DFT results

Calculations on Pd5S [P-1] with HSE06 yield a mean density of states in a window of roughly ±0.4 eV centred on EF of 0.480 states/eV per atom.
With EV93, we obtain for a neutral Ir-on-Al antisite (site 2 of 2) in Ir5GaAl4 [P4/mmm] (40-atom cell) a mean density of states in a window of roughly ±0.4 eV centred on EF of 0.408 states/eV per atom.
Calculations on a neutral V_Al center (6-fold site) in Rh2Al3 [P-3m1] (supercell size: 30 atoms) with r2SCAN+SOC yield a mean density of states in a window of roughly ±0.4 eV centred on EF of 0.485 states/eV per atom.
Calculations on a Sc_Sn center in Au5Sn [R32] (site fraction 1/4) with HSE06 yield a mean density of states in a window of roughly ±0.4 eV centred on EF of 0.261 states/eV per atom.
With HSE06, we obtain for a neutral Ni-on-Rh antisite in Rh4Ni [I4/m] (30-atom cell) a mean density of states in a window of roughly ±0.4 eV centred on EF of 1.047 states/eV per atom.
With HSE06, we obtain for a neutral V_Ni center (4-fold site) in AgNi5Te8 [I-4m2] (supercell size: 28 atoms) a mean density of states in a window of roughly ±0.4 eV centred on EF of 0.482 states/eV per atom.
Calculations on a Ga_Pt center in HfIrPtNi [Pmmm] (site fraction 1/8) with PBEsol yield a mean density of states in a window of roughly ±0.4 eV centred on EF of 0.544 states/eV per atom, a cell spin magnetic moment of 0.000 μB and a maximum site-projected spin moment of 0.000 μB.
Calculations on NbCo3Ni3Al [Amm2] with PBEsol yield a mean density of states in a window of roughly ±0.4 eV centred on EF of 1.038 states/eV per atom, a spin polarization near the Fermi level of -33.01 % and a maximum site-projected spin moment of 0.837 μB.